{"compound": "monoclinic Pb2Si3C5", "space_group": "No. 5", "system": "(1 0 0) surface plane, 11.2 Å slab", "method": "HSE06@PBE", "theoretical smallest direct gap [eV]": 1.490}
{"compound": "orthorhombic InGa2N3", "space_group": "No. 36", "system": "(1 0 0) surface plane, 5.0 Å slab", "method": "HSE06@PBE", "theoretical smallest direct gap [eV]": 2.098}